{"formula": "monoclinic NaLiPbO3", "sg": "C2/m, no. 12", "xc": "DFT-r2SCAN", "occupation n_6s per Pb atom": 0.9, "Pb 6s-band center vs. VBM (occupied states) [eV]": -6.35, "occupation n_6p per Pb atom": 0.9, "Pb 6p-band center vs. VBM (occupied states) [eV]": -2.80, "occupation n_2p per O atom": 5.0, "O 2p-band center vs. VBM (occupied states) [eV]": -1.34}
{"formula": "monoclinic Tl2CeNp2Se6", "sg": "C2/m, no. 12", "xc": "r²SCAN+rVV10", "occupation n_6d per Np atom": 2.1, "occupation n_5f per Np atom": 4.1, "Np 5f-band center vs. VBM (occupied states) [eV]": -0.68, "occupation n_4p per Se atom": 4.5, "Se 4p-band center vs. VBM (occupied states) [eV]": -2.44}